Simulation summary

Mn2Ga2Se5, atomically thin sheet, parallel-stacked bilayer, Se on top of Ga / DFT-LDA / work function: 4.10 eV
InSb2Te4, atomically thin sheet, parallel bilayer, Te-on-Te stacking / r²SCAN+D3(BJ) / work function: 4.61 eV
NiTe, sheet, two layers, turned 180°, Te over a deeper Te / rVV10 (remark: doubtful) / work function: 4.73 eV
InSb2Se, atomically thin sheet, double layer, interlayer rotation 180°, Sb at the Se top site / HSE06+D3(BJ) (remark: doubtful) / work function: 5.33 eV
GeSb2Se4, atomically thin sheet, parallel bilayer, Se-on-Se stacking / rev-vdW-DF2 (remark: doubtful: the k-mesh, or the interpolation on it, may be too coarse) / work function: 5.75 eV
zinc metastannate, atomically thin sheet, 2L, θ = 180°, O aligned over a deeper O atom / r²SCAN+rVV10 (remark: doubtful) / work function: 5.52 eV
Mn2SSe2, atomically thin sheet / rVV10 / work function: 5.38 eV
InGaSSe2, atomically thin sheet, double layer, interlayer rotation 180°, Se at the Ga top site / r²SCAN-L (remark: doubtful: the k-mesh, or the interpolation on it, may be too coarse) / work function: 3.99 eV
Co2AsTe2, atomically thin sheet, bilayer, 180° twist, Te on top of Te / r²SCAN+rVV10 / work function: 4.77 eV
TaNbCSe2, atomically thin sheet, double layer, interlayer rotation 180°, Se at the Nb top site / v2-sregTM (remark: doubtful) / work function: 5.13 eV
HfBiTe, atomically thin sheet, parallel bilayer, Te-on-Te stacking / SG4 (remark: doubtful) / work function: 4.52 eV
In2O, sheet / rev-vdW-DF2 / work function: 4.42 eV
ordered Sn0.5Ge0.5Te, atomically thin sheet, parallel-stacked bilayer, Sn on top of Te / DFT (PBEsol) (remark: doubtful) / work function: 4.70 eV
tantalum(IV) sulfide, atomically thin sheet, parallel-stacked bilayer with S in the hollow position / DFT-LDA / work function: 6.26 eV
Ni3GeTe2, atomically thin sheet, parallel-stacked bilayer, Te on top of Ge / rVV10 / work function: 4.44 eV
Ni2SnTe2, atomically thin sheet, double layer, interlayer rotation 180°, Te at the Ni top site / HSE06+D3(BJ) / work function: 5.17 eV
MnSeTe, atomically thin sheet, parallel bilayer, Se-on-Se stacking / mTASK (remark: doubtful) / work function: 4.62 eV
Ni2AsSe2, sheet, two layers, parallel, Se over Se / HSE06+D3(BJ) / work function: 5.48 eV
ordered GeSe0.5Te0.5, atomically thin sheet, 2L, θ = 180°, Se aligned over a subsurface Ge atom / HSEsol (remark: doubtful: the run may have ended in a false, metastable or unconverged electronic or spin state) / work function: 3.28 eV
ErHCl, atomically thin sheet, bilayer, 180° twist, Cl on top of Cl / rVV10 / work function: 4.52 eV
tantalum diselenide, atomically thin sheet / vdW-DF3-opt2 / work function: 4.93 eV